Calculated properties

Task: estimate the binary-encounter-Bethe (BEB) theory on G0W0 levels//ωB97X-D3(BJ) result for gaseous SiHBr2 (name: dibromosilyl radical) (remark: not checked against measurements).
Answer: electron energy at the peak of the ionization cross section 59 eV